Formula	Space group	Case	Theory	Surface energy σ [J m⁻²]
Fe4Si2Zr	Pnnm	(021) surface	r2SCAN meta-GGA	2.34
Na12Nb4O15(O2)	P1	(11-1) surface	r2SCAN meta-GGA	0.52